{"compound": "clean TiN (100) facet", "system": "reaction Ru(dmbd)(CO)3 → Ru(dmbd)(CO)2* + CO* (Ru(dmbd)(CO)3 = tricarbonyl(2,3-dimethylbutadiene)ruthenium) at a full inhibitor layer of butanethiol (bound by BuSH → C4H9S* + ½ H2; 5.6 per nm²), less one molecule per cell,, in-plane cell area 1.78 nm²", "method": "r2SCAN+rVV10", "remark": "not checked against measurements; a spectator ligand has slipped on or left its metal; from a constrained structure, not a true saddle; other bonds change too; the inhibitors move aside, over an unknown barrier; the reference layer relaxed to a lower form", "transition-state energy (relative to the separated reactants) [eV]": 2.23, "shift of the transition-state energy by the inhibitor (inhibited less uninhibited surface, each at its best site) [eV]": 3.22}
{"compound": "amorphous HfO2 film surface with an areal OH density of 6.7/nm²", "system": "reaction O-H* + Hf(NMe2)4 → O-Hf(NMe2)3* + HNMe2 (Hf(NMe2)4 = tetrakis(dimethylamido)hafnium) at a full inhibitor layer of 1,2,4-triazole (bound by triazole + OH* → C2H2N3* + H2O; 4.2 per nm²), less one molecule per cell,, in-plane cell area 1.19 nm²", "method": "r2SCAN+rVV10", "remark": "not checked against measurements; one patch of a glass that a learned potential made", "reaction energy (from the separated reactants to the adsorbed products) [eV]": -1.66, "reaction energy (from the separated reactants to the separated products) [eV]": -1.41}
{"compound": "technetium–iridium neutral-atom pair in isolation", "system": "unrestricted formalism, lowest electronic state obtained", "method": "scalar-relativistic r2SCAN", "net number of unpaired spins (0.4 Å apart)": 2, "net number of unpaired spins (0.45 Å apart)": 2, "net number of unpaired spins (0.5 Å apart)": 4, "net number of unpaired spins (0.6 Å apart)": 6, "net number of unpaired spins (0.7 Å apart)": 6, "net number of unpaired spins (0.8 Å apart)": 4}
{"compound": "rock-salt magnesium oxide", "system": "C_O defect, charge -2, atom: O with 6 Mg at 2.02 to 2.19 Å, 3.1 Å from the defect", "method": "HSE06 ΔSCF on r2SCAN geometries", "remark": "such values missed their lab check", "core-level O 1s binding-energy shift (relative to the perfect crystal) [eV]": -1.14}